[RPBE on rescaled rev-vdW-DF2 geometries] Ru(10-11) slab with a single Cu-for-Ru substitution at 0.3 Å depth (remark: the same calculation in rev-vdW-DF2 missed its lab check on pure metals): E_sub (Cu replacing Ru, solid Cu and Ru as references) = -0.01 eV, ΔE_seg (this site minus the equivalent site at 4.4 Å depth) = -0.85 eV
[HSE06] MgO [Fm-3m], Sc on Mg's site next to a vacancy of O, in its lowest form at each charge (remark: the pair may not be bound; the supercell may bias an open shell's anisotropy; not checked against measurements): (+2/+1) charge transition level above the VBM at -1.5% hydrostatic volume change = 3.135 eV, (+2/+1) charge transition level above the VBM at +1.5% hydrostatic volume change = 3.202 eV, defect level (+2/+1) above E_v with -2% biaxial strain in the (001) plane, in the energetically preferred orientation = 3.050 eV, defect level (+2/+1) above E_v with +2% biaxial strain in the (001) plane, in the energetically preferred orientation = 3.204 eV, (+2/+1) charge transition level above the VBM at -1% strain under uniaxial stress along [110], most favorable defect orientation = 3.121 eV, (+2/+1) charge transition level above the VBM at +1% strain under uniaxial stress along [110], most favorable defect orientation = 3.139 eV
[rev-vdW-DF2//r2SCAN+rVV10] clean GaP(110), etch step *PH + HF(g) → F (on 1 Ga) + *PH-H (HF splitting its H-F bond; once the site has reacted with 1 HF), 1.25 nm^2 surface supercell (remark: not checked against measurements): pre-reaction adsorption energy, negative for a bound state = -0.92 eV, reaction energy referenced to the separated reactants = 0.06 eV
[HSE06 on r2SCAN geometries] a-InGaZnO (In:Ga:Zn = 3:1:2), metal with a share of the trapped electrons at an O vacancy holding one H (charge -1; with two electrons trapped on metals) (remark: such values missed their lab check; a learned potential made the glass; most sites may ionize in a larger cell; some sites aren't minima in HSE06; most sites are probably less stable than at charge +1): average absolute value of e²qQ/h (C_Q) for ⁷¹Ga at 6 such sites occupied by gallium = 18.3 MHz, smallest magnitude of the ⁷¹Ga quadrupole coupling constant C_Q over 6 sites where the metal is Ga = 13.2 MHz, largest magnitude of the ⁷¹Ga quadrupole coupling constant C_Q over 6 sites where the metal is Ga = 23.2 MHz, 1σ spread in the absolute ⁷¹Ga quadrupole coupling constant C_Q across 6 sites where the atom is Ga = 3.3 MHz
[HSE06 on r2SCAN geometries] amorphous In-Ga-Zn oxide (In:Ga:Zn = 3:2:1), O atom (bonded to 2 In and 1 Ga; 3.17 Å from the defect) at interstitial H (charge +1; as a hydroxyl; nearest metals Ga at 2.2 Å, Ga at 2.4 Å, Zn at 2.5 Å, In at 3.0 Å and In at 3.0 Å) (remark: such values missed their lab check; a learned potential made the glass): ¹⁷O quadrupole coupling constant (C_Q) = 4.03 MHz
[binary-encounter-Bethe (BEB) theory on G0W0 levels//ωB97X-D3(BJ)] gaseous GaCl3(NCMe), name: (acetonitrile)trichlorogallium (remark: not checked against measurements): E(σ_max) for electron-impact ionization = 72 eV
[HSE06] Zn4SeS3 [P-43m], Mg interstitial, alloy with ordered site occupancies: shortest Mg–S separation, defect charge +2 = 2.62 Å
[ωB97X-D3(BJ)] gas-phase oxidative addition of CH4 to the acetylacetonate complex Rh(C2H4)2(acac), yielding RhH(C2H4)2(acac)(CH3), acac: acetylacetonate (remark: a species has a lower, rearranged form): r_C–H (broken bond, product geometry) = 2.42 Å, Mayer bond order of the broken C-H bond in the product = 0.04, Rh–C internuclear separation for the product's new bond = 2.02 Å, MBO(Rh–C) for the new bond in the product = 1.02, Rh–H internuclear separation for the product's new bond = 1.53 Å, MBO(Rh–H) for the new bond in the product = 0.85
[r2SCAN+rVV10] non-crystalline LaAlO3, reaction Al-O + CH3OH → Al-OCH3 + H-O of one molecule with one Al-O bond, at a representative 1.81 Å Al–O bond, attacked Al coordinated by 4 O, leaving O by 2 Al and 2 La at 94°, 97° and 158° to the bond (remark: barely checked against measurements; a learned potential made the glass; other bonds change too; probably about 0.2 eV too low, to judge by coupled cluster on molecules; the search is unsure in glasses with a metal; includes the molecule's move from another atom, where it may react more easily; the attacked bond doesn't fully break): reaction barrier measured from the molecule's most stable state beside the bond = 1.10 eV
[r2SCAN+rVV10] bare Si0.5Ge0.5(100) in the p(2×2) buckled-dimer reconstruction, etch step (*Ge)(*GeCl)(*Si)SiCl → (*Ge)(*Si)SiCl2 + *Ge (Cl moving from its neighbour; once the site has reacted with 1 Cl2), supercell cross-section 1.22 nm² (remark: one random arrangement of the alloy): ΔZPE‡ = -0.02 eV, zero-point correction to the reaction energy = -0.02 eV
[RPBE + harmonic transition-state theory on rescaled rev-vdW-DF2 geometries and vibrations] H out-diffusion at the stepped Rh(211) surface, the weakest-bound atom of a 15.5 H atoms/nm² adlayer (11 per cell), others kept on the surface, from its most stable site 2.15–4.3 Å deep to its most stable site within 2.15 Å below the surface, tunnelling neglected (remark: not checked against measurements): log10 of the rate coefficient in 1/s at 200 °C = 8.3, log10 of the rate coefficient in 1/s at 300 °C = 9.0, log10 of the rate coefficient in 1/s at 400 °C = 9.6
[optB86b-vdW on r2SCAN geometries] palladium silicide (Pd2Si) [P-62m], Y substituting for Pd, lowest-energy inequivalent site (remark: not checked against measurements): solution energy of Y relative to bulk Y and bulk Pd = -0.64 eV
[HISS] silicon-I, defect pair of B at a substitutional site and the C interstitial, spin magnetic moments of 0 and 1 μB in charge states +1 and 0, respectively (remark: one vibration describes it poorly; from an extrapolated curve; such barriers missed their lab check, and real ones can be far lower): classical thermal barrier for electron capture from the 1D configuration-coordinate model, starting charge state +1 = 0.51 eV
[PBEsol with a finer k-mesh on r2SCAN+rVV10 geometries] W(110)/w-Al0.67Sc0.33N(0001)/W(110) capacitor in short circuit, 8 cation planes thick, ordered alloy with zigzag chains of the rarer cation, bcc W strained to fit the film, abrupt single-domain model, with 1/3 N added for each outermost cation at its top interface (remark: not checked against measurements): net energy change on reversing the polarization from down to up = -0.73 J m-2
[rev-vdW-DF2//r2SCAN+rVV10] HfO2(-111) (monoclinic, fluorinated surface, 18.3 F/nm²), ligand transfer F* + AlCl(CH3)2 → CH3* + AlFCl(CH3), which hands CH3 to a top Hf atom (originally bonded to 5 F and 3 O), 1.31 nm^2 surface supercell (remark: not checked against measurements; other bonds change too; the starting site has a lower form; the surface is metastable, as it has a lower form): ΔE_reaction, most strongly bound state found to noninteracting products = 1.90 eV
[binary-encounter-Bethe (BEB) theory on G0W0 levels//ωB97X-D3(BJ)] gaseous IrF3Cl, name: chlorotrifluoroiridium (remark: not checked against measurements): total electron ionization cross section at 100 eV = 11.5 Å², total electron ionization cross section at 200 eV = 10.1 Å², total electron ionization cross section at 500 eV = 6.41 Å², total electron ionization cross section at 1000 eV = 4.02 Å²
[rev-vdW-DF2] dissociation of adsorbed Si2Cl6 into adsorbed SiCl2SiCl3 and adsorbed Cl on Ni-terminated δ-Ni2Si(100), axes ordered b < a < c, at a PF3 precoverage of 1.9 nm⁻², cell cross-section 1.05 nm^2 (remark: this method missed its lab check on clean surfaces' barriers): activation energy from the adsorbed reactant = 0.35 eV
[harmonic transition-state theory on RPBE//rev-vdW-DF2] Al(C2H5)3* → Al(C2H5)2* + C2H5* on the (110) face of RhAl, Al/Rh-terminated, with 4.0 C2H5 nm⁻² preadsorbed, cell cross-section 1.01 nm^2 (remark: the barrier may be too high, as the path starts above the reactants' lowest state; the layer rearranges into a higher form than its reference, and a lower one may exist; the saddle is mainly another motion than the bond's breaking; may be too fast, as any rise to the separated fragments isn't counted): log10(reaction probability per collision from the gas) at 300 °C, site blocking by the layer ignored = -29.0
[DD-RSH-CAM] Al8SbAs7 [F-43m], K substituting for Al, ordered-alloy host, Wyckoff position 16e, coordinated by 4 As atoms (mean bond length 2.48 Å): (-/2-) double acceptor level above the valence band = 1.26 eV, (-/2-) double acceptor level below the conduction band = 0.52 eV
[LAK on r2SCAN geometries] amorphous InGaZnO4 (a-InGaZnO4), Zn atom (bonded to 4 O; 3.50 Å from the defect) at interstitial H (charge -1; as H on metal; nearest metals Ga at 1.7 Å, Zn at 1.7 Å, Zn at 2.7 Å, Ga at 3.3 Å and Ga at 3.3 Å) (remark: such values missed their lab check; a learned potential made the glass; usually not the lowest form at this charge; includes a lasting rearrangement of the glass): ⁶⁷Zn quadrupole coupling constant (C_Q) = 32.1 MHz
[rev-vdW-DF2] atomic H adsorbed on Ru/Si-terminated CsCl-type RuSi(110) precovered with 2.1 tmm per nm², 0.97 nm² cell, tmm: trimethylenemethane (remark: this method missed its lab check on clean surfaces): E_form (ref. H2(g)) = -0.29 eV, ΔΔE_ads vs. clean surface (positive = weaker binding) = -0.07 eV
[rev-vdW-DF2] 6L MoS2 stack with AbA BcB CaC BcB AbA BcB stacking, stacking order: bottom → top, anions: uppercase (remark: not checked against measurements; this method probably binds layers somewhat too strongly): per-interface interlayer cohesive energy = 22.66 meV/Å^2
[HSE06] a Ga vacancy near the interface of HfO2 on GaN(0001), 6.1 Å into the GaN from interface 1, the Ga face, (0001), of GaN against HfO2, at a site bonded to 4 N (remark: one site in one model; a metastable level; a broken-symmetry spin state; this method missed its lab check): thermodynamic charge transition level ε(+1/0) referenced to the GaN valence band maximum = 0.71 eV, E_CBM(GaN) − ε(+1/0) = 2.51 eV, E_t − E_v (+1/0), a-HfO2 = 1.82 eV, (+1/0) charge transition level below the CBM of amorphous HfO2 = 3.73 eV
[r2SCAN] N diffusion along the Σ9 (114)[1-10] symmetric tilt grain boundary in bcc W (remark: this method missed its lab check): E_a along [1-10], with any defect formation energy included = 0.94 eV, E_a along [22-1], with any defect formation energy included = 2.99 eV, change in diffusion activation energy from bulk to boundary (direction of lowest activation energy) = 0.12 eV, activation energy of the triple product sδD_gb minus that of bulk diffusion (easiest direction) = -2.50 eV